First-principles data

PET-OMat-S (machine-learned potential) run on RuCoIrSi6 in No. 44 (remark: without LO-TO splitting) finished: highest optical phonon frequency at Γ = 432 cm-1